First-principles data

1. rhombohedral LuGa2AlO6 [#146]: DFT-PBEsol atomic volume 10.2 Å³/atom